{"compound": "Ga_As near the Al2O3/In0.5Ga0.5As(110) interface", "system": "5.1 Å into the In0.5Ga0.5As from interface 1, the upper (110) face of In0.5Ga0.5As against Al2O3, at a site bonded to 2 Ga + 2 In", "method": "hybrid DFT (HSE06)", "remark": "one site in one model; shallow levels aren't counted", "equilibrium trap charge state with the Fermi level at Ev of In0.5Ga0.5As [e]": 0.00, "most stable defect charge when the Fermi energy is at the bottom of the In0.5Ga0.5As conduction band [e]": -1}
{"compound": "an In vacancy near the interface of pseudomorphic In0.5Ga0.5As on InP(001)", "system": "3.7 Å into the InP from interface 1, at a site bonded to 4 P", "method": "HISS", "remark": "one site in one model; shallow levels aren't counted; the defect moves or rebonds away from this site", "equilibrium trap charge state with the Fermi level at Ev of In0.5Ga0.5As [e]": 1, "most stable defect charge when the Fermi energy is at the bottom of the In0.5Ga0.5As conduction band [e]": -3}